When the reaction O-SiHCl2* + H → O-SiHCl* + HCl (ligand's removal by a hydrogen atom; following O-H* + SiHCl3 → O-SiHCl2* + HCl; the grafted Si is bonded to one O of the surface) on α-cristobalite SiO2(101) with 4.9 single silanols per nm² (1.63 nm² cell) is calculated with r²SCAN+rVV10 (remark: charges from the smooth valence density), the atoms-in-molecules (Bader) charge on the reacting silicon in the activated complex is 2.53 e, the atoms-in-molecules (Bader) charge on the reacting chlorine in the activated complex is -0.49 e and the atoms-in-molecules (Bader) charge on the reacting hydrogen in the activated complex is 0.13 e.